Q: What does transition-state theory on r2SCAN+rVV10 give for the reaction C2H5S* + H2 → EtSH + H* at a full inhibitor layer of ethanethiol (bound by EtSH → C2H5S* + ½ H2; 6.1 per nm²) on bare Cu(111) (1.48 nm² cell, gas at 10 Pa) (remark: this method missed its lab check on layers' densities and losses; a higher saddle may lie on the way)?
A: The Arrhenius activation energy of the reaction from the adsorbed state at 250 °C is 0.91 eV, the log10(ν / s⁻¹) of the reaction out of the adsorbed state at 250 °C is 8.9, the log10 of the first-order rate constant for reaction of the adsorbed species, in s⁻¹, at 250 °C is 0.1, the log10 kr (reverse reaction, kr in s⁻¹) at 250 °C is 9.3 and the log10 of the reactive sticking probability at 250 °C is -11.4.

Q: What does transition-state theory on optB88-vdW//r2SCAN+rVV10 give for the reaction [C5H6O2]H* + MoO2Cl2 → [C5H6O2]MoOCl2(OH)* at a full inhibitor layer of acetylacetone (enol) (bound by Hacac → C5H7O2* + ½ H2; 2.5 per nm²) on bare Ru(0001) (1.57 nm² cell, gas at 10 Pa) (remark: not checked against measurements; with estimated vibrations)?
A: The Arrhenius activation energy of the reaction from the adsorbed state at 400 °C is 0.14 eV, the log10 of the first-order rate constant for reaction of the adsorbed species, in s⁻¹, at 400 °C is 12.2, the log10 kr (reverse reaction, kr in s⁻¹) at 400 °C is 3.8 and the log10 of the forward rate per site in s⁻¹ at 400 °C, ignoring the reverse reaction is 4.1.